Simulation summary

Compound; Symmetry; Theory; Density [g/cm³]; Energy above competing phases [meV/atom]; Cohesive energy [eV/atom]; States at Fermi level [per eV per atom]
LuRu2Si2; I4/mmm; DFT-r2SCAN; 8.93; -110; 6.18; 0.43